Simulation summary

Compound	Symmetry	Case	Theory	Mean separation ⟨d⟩ between tellurium and its 4 closest neighbors [Å]	Mean separation ⟨d⟩ between sulfur and its 4 closest neighbors [Å]
LiLa2AuO2TeS	Pm	2 + 2 superlattice	PBEsol	2.770	2.557